Calculated properties

diamond cubic Si [Fd-3m], Ta migration by the interstitial mechanism, path: the lowest for long-range travel, charge +1 by r2SCAN (remark: this method missed its lab check) -> pressure derivative of the migration barrier, dE_m/dP 13.0 Å^3, dE_m/dε for in-plane biaxial strain, (001) plane (ε > 0 in tension, min. over orientations) -130 meV/%, strain derivative of the migration barrier for biaxial strain in the (001) plane (tensile positive), maximum over orientations -80 meV/%, minimum strain derivative of the migration barrier over orientations, uniaxial stress along [110] (tensile strain positive) -105 meV/%, maximum strain derivative of the migration barrier over orientations, uniaxial stress along [110] (tensile strain positive) 13 meV/%